Formula	Case	Theory	Remark	Result
bcc Mo(110) / 4 atomic planes of bcc Ta(110) / fcc Cu(111) junction	stacking sequence from the bottom, 7:7:9 surface-cell match, coherency strain at most 3.9%, relative azimuthal rotation of close-packed rows between neighbours 0° then 6°	RPBE	the same calculation in r2SCAN missed its lab check; an idealized interface	work of adhesion (between the lower Mo and the Ta) 5.21 J/m²; work of adhesion between the tantalum and the upper copper 2.91 J/m²
fcc Rh(111)–C40 TaSi₂(0001) contact	ordered bottom → top, 3:1 lateral supercell, strained ≤1.3%, close-packed directions in parallel	RPBE	the same calculation in r2SCAN missed its lab check; an idealized interface	work of adhesion of TaSi₂ on Rh 4.55 J/m²
fcc Cu(111)/hcp Ru(0001) (2 atomic layers)/fcc Cu(111) stack	films in order from the bottom, supercell of 13/12/13 surface cells, strained ≤ 1.8% to match, close-packed rows of each film at 16° then 16° to those of the film below, no misorientation between the two leads	DFT-r2SCAN	this method missed its lab check; an idealized interface	work of adhesion between the ruthenium and the upper copper 3.32 J/m²
bcc Mo(110) / P-3m1 Pt2Al3(11-20) junction	stacking from bottom to top, 11:2 coincidence cell, strain ≤ 0.6%, close-packed rows rotated by 9° from one crystal to the next	DFT-r2SCAN	this method missed its lab check; an idealized interface	work of adhesion of Pt₂Al₃ on Mo 3.19 J/m²
the bcc Mo(110) / fcc Ir(111) junction	listed from the bottom up, matched at 11:12 surface cells, strained by up to 1.8%, each crystal's close-packed rows turned from the last one's by 13°	DFT-r2SCAN	this method missed its lab check; an idealized interface	work of adhesion of Ir on Mo 5.17 J/m²
B20 CoSi(001) / 7 atomic planes of Ti-terminated rock-salt TiN(111) / B20 CoSi(001) junction	stacking sequence from the bottom, 5:12:5 surface-cell match, coherency strain at most 2.4%, relative azimuthal rotation of close-packed rows between neighbours 7° then 7°	RPBE	the same calculation in r2SCAN missed its lab check; an idealized interface	adhesion work between TiN and the top CoSi 3.43 J/m²
the L12 Al3Sc(111) / C54 TiSi2(001) junction	listed from the bottom up, matched at 3:4 surface cells, strained by up to 2.7%, close-packed rows parallel, with a the shortest axis and c the longest	DFT-r2SCAN	this method missed its lab check; an idealized interface	Wad (TiSi₂ on Al₃Sc) 2.52 J/m²
C54 TiSi2(001) / 3 atomic planes of N-terminated rock-salt TiN(111) / bcc Mo(110) junction	stacked bottom to top, 7:18:20 surface unit cells, max. strain 3.1%, successive twists of 15° and 0° between close-packed directions, a < b < c setting	RPBE	the same calculation in r2SCAN missed its lab check; an idealized interface	work of adhesion (between the lower TiSi2 and the TiN) 2.04 J/m²; Wad between the TiN and the upper Mo 3.71 J/m²
N-terminated rock-salt TiN(111) / hcp Ru(0001) junction	stacking from bottom to top, 7:9 coincidence cell, strain ≤ 1.2%, close-packed rows rotated by 19° from one crystal to the next	DFT-r2SCAN	this method missed its lab check; an idealized interface; it has moments that may be an artifact	work of adhesion (W_adh) between the lower TiN slab and the upper ruthenium slab 2.58 J/m²
fcc Cu(111)–B20 CoSi(001) contact	stacking from bottom to top, 14:4 coincidence cell, strain ≤ 0.5%, close-packed rows rotated by 8° from one crystal to the next	DFT-r2SCAN	this method missed its lab check; an idealized interface	work of adhesion of CoSi on Cu 2.66 J/m²
hcp Ru(0001) / R-3m CaSi2(11-20) junction	stacking from bottom to top, 32:3 coincidence cell, strain ≤ 1.1%, close-packed rows rotated by 16° from one crystal to the next	RPBE	the same calculation in r2SCAN missed its lab check; an idealized interface; a lower structure may exist	work of adhesion of CaSi₂ on Ru 2.55 J/m²
fcc Cu(111)/hcp Ti(0001) (7 atomic layers)/fcc Cu(111) stack	bottom layer first, near-coincidence cell with 4, 3 and 4 surface unit cells, strain no more than 0.4%, twist angles between neighbouring crystals' close-packed directions θ1 = 30°, θ2 = 30°, leads mutually twinned	DFT-r2SCAN	this method missed its lab check; an idealized interface	work of adhesion between the titanium and the upper copper 3.38 J/m²
the Si-terminated fluorite NiSi2(111) / 4 atomic planes of hcp Ru(0001) / Si-terminated fluorite NiSi2(111) junction	listed from the bottom up, matched at 7:13:7 surface cells, strained by up to 2.2%, each crystal's close-packed rows turned from the last one's by 5° then 5°, the two leads aligned	DFT-r2SCAN	this method missed its lab check; an idealized interface	work of adhesion of the interface between Ru and the upper NiSi₂ 3.57 J/m²
the bcc Mo(001) / Al-terminated CsCl-type RuAl(001) junction	listed from the bottom up, strained by up to 2.8%, close-packed rows parallel	DFT-PBEsol	the same calculation in r2SCAN missed its lab check; an idealized interface	work of adhesion of RuAl on Mo 4.42 J/m²
coincidence interface of Ir(111) with Ti-terminated TiN(111)	coincidence-site match of 16:13 surface cells, θ = 13.9°, TiN strain 0.8%, 0.8%	DFT-PBEsol	the same calculation in r2SCAN missed its lab check; an idealized interface	interfacial work of adhesion 5.89 J/m²
interface between N-terminated rocksalt TaN(111) and fcc Ir(111)	stacking from bottom to top, 3:4 coincidence cell, strain ≤ 0.5%, close-packed rows rotated by 30° from one crystal to the next	DFT-PBEsol	the same calculation in r2SCAN missed its lab check; an idealized interface	work of adhesion (W_adh) between the lower TaN slab and the upper iridium slab 1.32 J/m²
4 atomic planes of cubic (rock-salt) HfN(001) sandwiched between two fcc Rh(111) electrodes	bottom layer first, near-coincidence cell with 5, 3 and 5 surface unit cells, strain no more than 1.9%, twist angles between neighbouring crystals' close-packed directions θ1 = 14°, θ2 = 14°, leads mutually twinned	RPBE	the same calculation in r2SCAN missed its lab check; an idealized interface	Wad between the HfN and the upper Rh 2.42 J/m²
the rock-salt TiC(001) / hcp Ru(0001) junction	listed from the bottom up, matched at 10:15 surface cells, strained by up to 1.3%, each crystal's close-packed rows turned from the last one's by 4°	RPBE	the same calculation in r2SCAN missed its lab check; an idealized interface	work of adhesion (W_adh) between the lower TiC slab and the upper ruthenium slab 2.54 J/m²
hcp Ti(0001) / Al-terminated θ-CuAl2(110) junction	ordered bottom → top, 3:1 lateral supercell, strained ≤3%, close-packed directions in parallel	DFT-r2SCAN	this method missed its lab check; an idealized interface	work of adhesion of CuAl₂ on Ti 3.44 J/m²
MnP-type NiSi(010) on both sides of 7 atomic planes of N-terminated rock-salt TaN(111)	stacking sequence from the bottom, 3:10:3 surface-cell match, coherency strain at most 2.3%, relative azimuthal rotation of close-packed rows between neighbours 7° then 7°	RPBE	the same calculation in r2SCAN missed its lab check; an idealized interface; a layer is distorted or partly rebuilt	adhesion work between TaN and the top NiSi 0.87 J/m²
bcc Mo(110) / D513 Ni2Al3(11-20) junction	stacking from bottom to top, 9:2 coincidence cell, strain ≤ 1.9%, close-packed rows rotated by 12° from one crystal to the next	RPBE	the same calculation in r2SCAN missed its lab check; an idealized interface	work of adhesion of Ni₂Al₃ on Mo 3.12 J/m²
hcp Ru(0001) / 3 atomic planes of N-terminated rock-salt TiN(111) / fcc Rh(111) junction	stacking sequence from the bottom, 9:7:9 surface-cell match, coherency strain at most 1.4%, relative azimuthal rotation of close-packed rows between neighbours 19° then 19°	DFT-r2SCAN	this method missed its lab check; an idealized interface; it has moments that may be an artifact	work of adhesion of the interface between the lower Ru and the TiN layer 3.21 J/m²; Wad between the TiN and the upper Rh 1.93 J/m²
the hcp Ru(0001) / fcc Al(111) junction	listed from the bottom up, strained by up to 2.2%, close-packed rows parallel	RPBE	the same calculation in r2SCAN missed its lab check; an idealized interface	work of adhesion of Al on Ru 4.13 J/m²
coincidence interface of Al-terminated θ-CuAl2(001) with O-terminated α-quartz SiO2(0001)	coincidence-site match of 3:5 surface cells, θ = 15°, SiO₂ strain 3.5%, -0.4%	r²SCAN+rVV10	the same calculation in r2SCAN missed its lab check; an idealized interface; the partner is strained, as a thick film wouldn't be; a lower structure may exist; the partner has distorted; the bare oxygen-rich face may have a lower form	interfacial work of adhesion 6.04 J/m²; work of separation, with each side retaining its own interfacial atoms 6.04 J/m²